Crystal  Space group  Case  Theory  V/N [A^3/atom]
ordered Sr2.5Ca0.5Ag2Zn  C2/m, monoclinic  at 8 GPa  SevenNet-0 (machine-learned potential)  24.6